[DFT (PBEsol)] Sn4SrBa3O12 (P-42m) (remark: doubtful: it includes the strain energy of another functional's geometry): formation energy per atom = -2.33 eV per atom
[r2SCAN+D3(BJ)] SnSSe (P63mc): length of lattice vector a = 3.743 angstrom, length of lattice vector c = 12.13 angstrom, mass per unit volume = 5.181 g/cm3, mean NN distance = 2.628 angstrom, average interlayer distance d = 6.067 angstrom
[BLYP] Mo4W (C2/m), (1 0 0)-oriented surface, 12.9 Å thick film: vacuum work function = 3.47 eV
[DFT (PBE)] w-BN (P63mc), (10-10) surface, 4.4 Å film: surface energy = -0.41 J m-2
[PET-OMat-S (machine-learned potential)] L10 CuNi (P4/mmm): volume per atom = 11.2 A^3/atom
[DFT-LDA] NbScS2Se2 (P3m1), Cl replacing Se (next to 3 Sc), Cl doping level: 25% (remark: doubtful): electronic DOS in a window of about ±0.4 eV centered on the Fermi energy = 0.544 states/eV per atom
[BLYP+D3(BJ)] CdI2 (cadmium iodide), Ga replacing Cd in a sheet, site fraction 1/12: EA = 4.96 eV
[r2SCAN+rVV10] W2SSe3 (P3m1), neutral S vacancy, 24 atoms per supercell, pure elements as reference: formation energy E_f = 3.88 eV
[DFT-LDA] ZrTiSe2Te2 (Pm), sheet, 1 layer: vacuum work function = 5.16 eV
[WC] NbN, (10-10) film, about 10 Å thick: electronic DOS in a window of about ±0.2 eV centered on the Fermi energy = 0.514 states/eV per atom
[DFT (PBEsol)] monoclinic sodium nickel oxide, (1 0 0)-oriented surface, 5.0 Å thick film: ionization potential = 6.47 eV
[DFT (PBE)] SrIn2P2 (P63/mmc), (11-20) surface, 4.1 Å film: surface energy = 0.55 J m-2
[HSE06 hybrid DFT] CdO (cadmium oxide) (Fm-3m): computed Eg^dir = 2.312 eV; vs experiment: smallest direct gap = 2.35 eV (295 K)
[r2SCAN+rVV10] Cr (Im-3m), (111) surface, 4.1 Å film: vacuum work function = 4.03 eV; vs experiment: Cr (Im-3m): work function = 4.4 eV (polycrystal, preferred literature value)
[DFT (PBE)] CoCuAl2 (P4/mmm), Cd substituting for Al, 1 in 16 (remark: doubtful: it includes the strain energy of another functional's geometry): substitution energy = 1.54 eV
[r2SCAN meta-GGA] InScCdO4 (R3m), (11-20)-oriented surface, 7.0 Å thick film: EA = 3.77 eV